Task: estimate the r2SCAN on HSE06 geometries result for H in an interstitial position in zinc blende InP (charge 0, spin 1/2, about C3v symmetry, nucleus: In with 4 P at 2.55 to 2.56 Å, 4.23 Å from the atom with the most spin, mean of 3 alike) (remark: this charge is never the stable one).
Answer: net spin on the atom (in its Voronoi cell) 0.017 electrons